We ran r2SCAN+U on the (111) monoclinic Ta4Cu2O11 surface (space group C2/c, No. 15) and found that its E_surf is 1.17 J m-2.
When the (010) triclinic Cs3P3O2F16 surface (space group P-1, No. 2) is calculated with r2SCAN+rVV10, the E_surf is 0.22 J m-2.
We ran r2SCAN+rVV10 on the (100) monoclinic ordered Sb2Se2.5S0.5 surface (space group P21/m, No. 11) and found that its E_surf is 0.21 J m-2.
We ran r2SCAN+rVV10 on the (001) orthorhombic PbAgF3 surface (space group Pnma, No. 62) (remark: perhaps lowered by a distortion) and found that its E_surf is 0.26 J m-2.
When the (010) orthorhombic SnRbF3 surface (space group Pnma, No. 62) is calculated with r2SCAN, the E_surf is 0.22 J m-2.
We ran r2SCAN on the (015) orthorhombic PtNiFe surface (space group Imm2, No. 44) and found that its E_surf is 2.14 J m-2.
When the (112) D022 Pd3Ta surface is calculated with r2SCAN, the E_surf is 2.02 J m-2.
When the (21-30) hexagonal MgBa3Te2S3 surface (space group P63/m, No. 176) is calculated with r2SCAN+rVV10, the E_surf is 0.48 J m-2.
We ran r2SCAN on the (101) surface of FeCo2Ni (space group P4/mmm) and found that its E_surf is 2.66 J m-2.
When the (101) tetragonal InCdHgAgS4 surface (space group I-4, No. 82) is calculated with r2SCAN+rVV10, the E_surf is 0.51 J m-2.
We ran r2SCAN+rVV10 on the (20-3) monoclinic Po5Te4I surface (space group C2/m, No. 12) and found that its E_surf is 0.28 J m-2.
When the (31-2) monoclinic V3Ti2C5 surface (space group C2/m, No. 12) is calculated with r2SCAN, the E_surf is 1.49 J m-2.
We ran r2SCAN on the (211) cubic CoAsTe surface (space group P213, No. 198) (no spin) (remark: may be polar) and found that its E_surf is 1.04 J m-2.
When the (100) surface of Sr2ZrO4 (space group Pbca) is calculated with r2SCAN, the E_surf is 1.01 J m-2.
When the (10-10) surface of delta-WN (space group P-6m2) is calculated with r2SCAN, the E_surf is 1.54 J m-2.
We ran r2SCAN on the (001) tetragonal Be2CoFe surface (space group I4/mmm, No. 139) and found that its E_surf is 2.37 J m-2.
We ran r2SCAN on the (001) surface of CsZr4O4(AsO4)3 (space group P-42m) (remark: may be polar) and found that its E_surf is 0.65 J m-2.
When the (111) tetragonal AlCuAs2 surface (space group P-421m, No. 113) is calculated with r2SCAN (remark: may be polar), the E_surf is 0.66 J m-2.
When the (100) α-MnS surface is calculated with r2SCAN+rVV10, the E_surf is 0.61 J m-2.
We ran LDA on the (001) tetragonal Be2Pt2Y surface (space group I4/mmm, No. 139) and found that its E_surf is 1.84 J m-2.
When the (310) surface of Sc5PS4 (space group I4/m) is calculated with r2SCAN, the E_surf is 0.70 J m-2.
We ran r2SCAN on the (20-21) hexagonal Cr3C2N surface (space group P-62m, No. 189) (no spin) and found that its E_surf is 3.66 J m-2.
We ran r2SCAN on the (01-12) rhombohedral HfPbO3 surface (space group R3c, No. 161) and found that its E_surf is 1.11 J m-2.
When the (311) cubic HfPt6O8 surface (space group Fm-3m, No. 225) is calculated with r2SCAN (remark: may be polar), the E_surf is 1.47 J m-2.